First-principles data

We ran r²SCAN on BaTa2O3(AsO4)2 (R-3m) and found that its compression modulus is 83 GPa.

When BaGa2SiS6 (P1) is calculated with r²SCAN, the compression modulus is 37 GPa.

When La2Ni3AgAs4 (P-4m2) is calculated with r²SCAN, the compression modulus is 112 GPa.

We ran r²SCAN on Sc3Mg3PdGe2 (P-62m) and found that its compression modulus is 83 GPa.

When Ta2NiRh (P4mm) is calculated with r²SCAN, the compression modulus is 234 GPa.

When orthorhombic trilithium hexafluoroferrate is calculated with r2SCAN+U, the compression modulus is 61 GPa.

When Cs3HSe2O8 (C2/c) is calculated with r²SCAN, the compression modulus is 21 GPa.

We ran r2SCAN+U on K2NiF6 (Fm-3m) and found that its compression modulus is 25 GPa.